First-principles data

Li₂SOH₂ (Pmn2₁, no. 31) by PBEsol+D3(BJ) (remark: doubtful: it includes the strain energy of another functional's geometry) => enthalpy of mixing ΔH_mix from the Ama2 end members LiOH and LiSH 17.72 meV/atom
Li₄SO₃H₄ (Pm, no. 6) by RPA@r2SCAN (remark: doubtful: the cell and its end members may not have kept one structure) => enthalpy of mixing ΔH_mix from the Ama2 end members LiOH and LiSH 38.27 meV/atom